We ran B3LYP-D4/C-PCM on the intermediate in the aqueous oxidation of the Si-Si bond of Si(OH)2F-SiH3 (a cluster model of silicon) by HO2⁻ (3 further explicit waters, etchant at 1 mol/L, multistep oxidation; at this point: adduct) and found that its internuclear distance of the scissile Si–Si bond to the leaving group is 2.364 angstrom.